## B4SbAs3 (P-43m)
LDA results
shear modulus (Hill average): 119.0 GPa
Young's modulus (Hill average): 276.6 GPa
elastic constant C11: 261.6 GPa
elastic constant C12: 73.92 GPa
elastic constant C44: 139.5 GPa

## Y₂Co₂CAl₂ (C2/m)
PET-OMat-S (machine-learned potential) results
shear modulus (Hill average): 48.66 GPa
Young's modulus (Hill average): 124.9 GPa
Poisson's ratio (Hill average): 0.283
longitudinal speed of sound in a polycrystal: 5.605 km/s
transverse speed of sound in a polycrystal: 3.083 km/s
elastic Debye temperature: 399.8 K

## Cs4TiO4 (C2/m)
MACE-MPA-0 (machine-learned potential) results
remark: doubtful: it relaxed to a cell whose proportions differ from the given one's by over 8%
shear modulus (Hill average): 5.87 GPa
Young's modulus (Hill average): 15.70 GPa
Poisson's ratio (Hill average): 0.337
longitudinal speed of sound in a polycrystal: 2.364 km/s
transverse speed of sound in a polycrystal: 1.173 km/s
elastic Debye temperature: 129.3 K

## PdSn₃P₄ (I4̄2m)
SevenNet-l3i5 (machine-learned potential) results
shear modulus (Hill average): 8.56 GPa
Young's modulus (Hill average): 24.50 GPa
elastic constant C11: 70.16 GPa
elastic constant C12: 54.14 GPa
elastic constant C13: 52.59 GPa
elastic constant C33: 70.38 GPa

## CoNi₂ (Cmcm)
EAM (force field) results
shear modulus (Hill average): 77.66 GPa
Young's modulus (Hill average): 203.6 GPa
Poisson's ratio (Hill average): 0.311
longitudinal speed of sound in a polycrystal: 5.644 km/s
transverse speed of sound in a polycrystal: 2.956 km/s
elastic Debye temperature: 442.9 K

## WSn₂S₆ (R3̄)
rVV10 results
shear modulus (Hill average): 23.10 GPa
Young's modulus (Hill average): 57.82 GPa
elastic constant C11: 122.9 GPa
elastic constant C12: 34.26 GPa
elastic constant C13: 17.47 GPa
elastic constant C33: 34.97 GPa

## ordered W₀.₂₅Mo₀.₇₅N (C2/m)
SevenNet-0 (machine-learned potential) results
shear modulus (Hill average): 136.3 GPa
Young's modulus (Hill average): 362.0 GPa
Poisson's ratio (Hill average): 0.328
longitudinal speed of sound in a polycrystal: 7.057 km/s
transverse speed of sound in a polycrystal: 3.570 km/s
elastic Debye temperature: 548.6 K

## RuPd₂NiSi₄ (Pm)
SevenNet-l3i5 (machine-learned potential) results
shear modulus (Hill average): 44.61 GPa
Young's modulus (Hill average): 122.9 GPa
Poisson's ratio (Hill average): 0.378
longitudinal speed of sound in a polycrystal: 5.636 km/s
transverse speed of sound in a polycrystal: 2.498 km/s
elastic Debye temperature: 347.6 K

## BaBi₂ZrO₆ (R3)
MACE-MPA-0+D3(BJ) (machine-learned potential) results
shear modulus (Hill average): 16.91 GPa
Young's modulus (Hill average): 47.94 GPa
elastic constant C11: 142.1 GPa
elastic constant C12: 121.4 GPa
elastic constant C13: 67.06 GPa
elastic constant C33: 111.0 GPa

## InBPAs (Pmn2₁)
MACE-MPA-0 (machine-learned potential) results
shear modulus (Hill average): 28.10 GPa
Young's modulus (Hill average): 73.61 GPa
Poisson's ratio (Hill average): 0.310
Vickers hardness (empirical estimate): 4.243 GPa
longitudinal speed of sound in a polycrystal: 4.560 km/s
transverse speed of sound in a polycrystal: 2.394 km/s

## Y₂TaAs₃O (Immm)
SevenNet-0 (machine-learned potential) results
shear modulus (Hill average): 29.12 GPa
Young's modulus (Hill average): 79.07 GPa
Poisson's ratio (Hill average): 0.358
longitudinal speed of sound in a polycrystal: 4.477 km/s
transverse speed of sound in a polycrystal: 2.107 km/s
elastic Debye temperature: 253.2 K

## CuMgAlSe₃ (Cm)
SevenNet-l3i5 (machine-learned potential) results
shear modulus (Hill average): 19.53 GPa
Young's modulus (Hill average): 52.51 GPa
Poisson's ratio (Hill average): 0.345
longitudinal speed of sound in a polycrystal: 4.488 km/s
transverse speed of sound in a polycrystal: 2.185 km/s
elastic Debye temperature: 254.1 K